a free-standing (101) film of 8 cation layers cut from non-polar orthorhombic (Pbcn) Hf0.5Zr0.5O2, indexed on a 4.9 × 5.7 × 5.2 Å cell, Hf and Zr in alternate planes, with 3 H2O taken up on each face per 41 Å² cell
functional: r2SCAN+rVV10
remark: not checked against measurements; the bare film is only metastable; sensitive to the arrangement of H
ionisation energy minus that of the adsorbate-free film (taken from the bulk valence band edge, mean of both sides): -0.90 eV